With HSE, we obtain for PaSnI6 [C2/m] a calculated band gap of 2.68 eV.